ZnCd$_4$MgO$_6$ [Pm, no. 6]
functional: SevenNet-l3i5 (machine-learned potential)
Voigt–Reuss–Hill shear modulus: 18.29 GPa
E$_{Hill}$: 50.97 GPa
maximum phonon frequency at Γ (simulation cell): 576.4 cm⁻¹
energy of mixing ΔE$_{mix}$ (reference states: Mg$_5$ZnO$_6$ and Cd$_5$ZnO$_6$, both in space group P$\bar{4}$m2): 12.25 meV per atom
VRH Poisson's ratio: 0.394
longitudinal sound velocity v$_l$ (polycrystalline): 4.721 km/s

ordered Sn$_{0.2}$Si$_{0.4}$Ge$_{0.4}$ [Cm, no. 8]
functional: SOGGA
remark: doubtful: the gap is so narrow that the bands may be crossed or inverted
calculated direct gap E$_g$,dir: 0.376 eV

PdFrO$_2$ [Cmcm, no. 63]
functional: PET-MAD-S 1.6 (machine-learned potential)
cell volume per atom: 24.8 Å³ per atom

TiTaGe [Fmmm, no. 69]
functional: DFT-PBEsol
longitudinal sound velocity v$_l$ (polycrystalline): 5.627 km/s
transverse sound velocity v$_t$ of the polycrystalline aggregate: 3.295 km/s
Debye characteristic temperature from elastic data: 430.2 K

In$_2$PdY$_3$ [P$\bar{3}$m1, no. 164]
functional: DFT-HSE06
calculated band gap: 0.00 eV

low-temperature orthorhombic NaCN [Pmmn, no. 59]
functional: DFT (LDA)
calculated direct gap E$_g$,dir: 5.121 eV

Sc$_4$P$_3$N [Pm$\bar{3}$m, no. 221]
functional: DFT-HSE06
enthalpy of formation: -1.51 eV per atom

Hf$_4$CN$_3$ [P$\bar{3}$m1, no. 164]
functional: DFT (LDA)
electronic DOS in a window of about ±0.2 eV centered on the Fermi energy: 0.242 states/eV per atom

Sn2S3Te [Pm]
functional: rVV10
remark: without LO-TO splitting
highest Γ-point phonon frequency: 279 cm⁻¹

Ba2MnTeO6 [Fm-3m], -0.75% biaxial strain in the (001) plane
functional: MACE-MPA-0 (machine-learned potential)
remark: not the ground state; without LO-TO splitting
highest Γ-point phonon frequency: 678 cm⁻¹

2H beta-GaSe, +2% biaxial strain parallel to (10$\bar{1}$0)
functional: PBEsol+D3(BJ)
frequency of the lowest Γ-point optical mode (negative values denote imaginary frequencies): 19.20 cm⁻¹

Ti4AsInN2 [P-6m2, #187], keeping the Ti4AuInN2 lattice
functional: DFT-r2SCAN
electronic DOS in a window of about ±0.2 eV centered on the Fermi energy: 0.585 states/eV per atom